Calculated properties

* Mg$_3$PdIn, slab cut parallel to the (001) plane, about 9 Å thick (on the ordered crystal's own axes): HSE06 (remark: doubtful) density of electronic states g(E) within roughly 0.2 eV on either side of the Fermi level 0.380 states/eV per atom
* Ca$_6$Pd$_5$Ag, slab cut parallel to the (010) plane, about 15 Å thick ({110} on the underlying cubic axes), with La for the outermost Ca: MS-PBEl work function 2.55 eV
* rhombohedral RbTbS$_2$ in R$\bar{3}$m: PBEsol unit cell dimension a 4.039 Å, c-axis lattice parameter 22.64 Å; vs experiment: a = 4.07, c = 22.8 Å (α-NaFeO2 type, X-ray diffraction)
* Ti4TaRu3Al2 in P4mm: PBEsol (remark: without LO-TO splitting) highest-frequency Γ mode without LO–TO splitting 340 1/cm
* tetragonal Sr$_2$Mg$_2$SiGe in P4mm, neutral vacancy on the Sr sublattice (VSr) (next to 4 Ge, 4 Mg and 1 Si), 24-atom cell, from the pure elements: HSE06 (remark: doubtful: it includes the strain energy of another functional's geometry) defect formation enthalpy ΔH$_f$ 2.87 eV
* monoclinic Na$_5$Cl$_4$Br(1 1 0) slab in C2/m, 7.6 Å film: r2SCAN specific surface energy 0.44 J/m2
* ZrSn2S2Se4 in C2/m, sheet, 1 layer: mTASK VBM depth below vacuum 6.27 eV
* portlandite CaH$_2$O$_2$, neutral vacancy on the Ca sublattice (VCa), 45-atom cell, from the pure elements: r2SCAN (remark: doubtful: it includes the strain energy of another functional's geometry) defect formation enthalpy ΔH$_f$ 11.03 eV
* Sc2Se3 in Pnma: PET-MAD-S 1.6 (machine-learned potential) V/N 21.2 Å³ per atom
* monoclinic CaMg$_5$AlIn in C2/c: PET-MAD-S 1.6 (machine-learned potential) ω$_{max}$(Γ) of the simulation cell 287.4 1/cm
* tetragonal Pb$_2$OF$_2$(1 0 0) slab in P4$_2$/nmc, 8.2 Å film: LDA VBM depth below vacuum 6.78 eV
* orthorhombic Ni$_2$MoGe$_3$ in Pmc2$_1$: PBEsol density of electronic states g(E) within roughly 0.4 eV on either side of the Fermi level 0.315 states/eV per atom